[transition-state theory on r2SCAN-D4//PBE0-D3(BJ)] the gas-phase reaction AlMeCl2 + NH3 → AlCl2(NH2) + CH4 (remark: not checked against measurements; the barrier from the reactants' complex may be much higher): log10 of the rate per molecule in s⁻¹ under 100 Pa of the co-reactant (200 °C) = 2.7, log10 of the rate per molecule in s⁻¹ under 100 Pa of the co-reactant (300 °C) = 2.6, log10 of the rate per molecule in s⁻¹ under 100 Pa of the co-reactant (400 °C) = 2.6
[r2SCAN+rVV10] monoclinic (P21/c) ZrO2 with Al on 12.5% of the cation sites, Si on 6.25% of the cation sites and compensating vacancies on 3.12% of the O sites, stress-free, one quasi-random Zr26Al4Si2O62 cell (remark: not checked against measurements; the polar phase is strongly distorted): energy relative to the polar Pca21 phase = -81.8 meV per formula unit
[ωB97M-V/C-PCM//B3LYP-D4 with no outer waters] aqueous-phase conversion of [Ge(OH)5]⁻ to [Ge(HO2)(OH)4]⁻ by H2O2 with release of H2O, ligand, in any protonation state: peroxide (remark: not checked against measurements, and ωB97M-V/SMD's mean absolute error on binding constants is 8.1 log units): log10 of the equilibrium constant at 25 °C = 2.8
[r2SCAN with semicore states] amorphous In-Ga-Zn oxide (In:Ga:Zn = 5:1:3), O atom (bonded to 4 In at 2.11 to 2.24 Å), defect-free, quenched sample 1 (remark: such values missed their lab check; a learned potential made the glass; the sign means little, as η is near 1): quadrupole coupling C_Q of ¹⁷O = -1.73 MHz